With DFT (r2SCAN), we obtain for a neutral O interstitial (O<sub>i</sub>) in ordered Mg<sub>0.75</sub>Hg<sub>0.25</sub>S<sub>0.25</sub>Te<sub>0.75</sub> in P3m1, no. 156 (periodic cell with 32 atoms) a calculated widest gap near the Fermi level of 1.339 eV and a calculated gap between filled and empty levels of 1.339 eV.
With DFT (LDA), we obtain for Zn at the Al position (Zn<sub>Al</sub>) in ordered Ga<sub>0.6</sub>Al<sub>0.4</sub>N in I-4m2, no. 119 (Zn doping level: 25%) (remark: doubtful) a net spin moment of the cell of 0.222 μB and a largest spin moment on one atom of 0.043 μB.
With DFT-PBEsol, we obtain for Ge at the Si position (Ge<sub>Si</sub>) in 1H-CaAlSi in P-6m2, no. 187 (1 in every 8 substituted) a density of states within about 0.4 eV of the Fermi level of 0.356 states/eV per atom.
Calculations on a 2D slab of ordered In<sub>0.5</sub>Ga<sub>0.5</sub>Se in P6<sub>3</sub>mc, no. 186 (1-layer) with PBE+D3(BJ) (remark: doubtful) yield an ionization potential of 6.04 eV.